Calculated properties

BEEF-vdW run on HfSe4Ta2 (C2/m) finished: density of states within about 0.2 eV of the Fermi level = 0.636 states/eV per atom